Simulation summary

Within r²SCAN on HSE06 geometries, the O_N–V_Ga complex in GaN (gallium nitride) (charge 0, spin 1, about Cs symmetry, nucleus: Ga with 4 N at 1.88 to 1.99 Å, 4.68 Å from the atom with the most spin) (remark: the ground state is unsure) is found to have a ⁶⁹Ga quadrupole coupling constant of -22.2 MHz and a local spin population from Voronoi analysis of 0.001 electrons.